First-principles data

formula & system & theory & remark & common logarithm of the fraction of sites occupied by the intact molecule at equilibrium at 250 °C, disregarding reactions \\
\hline
a-SiO$_{2}$ (4.1 OH/nm²) & (cyclopentadienyl)indium adsorbed, 1.45 nm² supercell, gas pressure 10 Pa & transition-state theory on ωB97M-V//r2SCAN+rVV10 & not checked against measurements; one patch of a glass that a learned potential made; the reference surface relaxed to a lower form; the slab has a lower form & -4.2 \\